Q: What does PBE give for K2BiNbS6 (P4/m, tetragonal) (at 6 GPa)?
A: The volume is 22.3 Å³/atom.